First-principles data

[r2SCAN] sodium beryllium hydride NaBeH₃ (No. 14): DOS effective mass md* of the conduction band = 2.4 m_0, conduction band effective density of states Nc at room temperature = 9.1e+19 cm^-3, splitting between the lowest and second-lowest conduction bands = 0.00 eV, effective mass (holes) = 2.2 m_0, valence-band density-of-states effective mass = 5.4 m_0, valence-band effective DOS at room temperature = 3.2e+20 cm^-3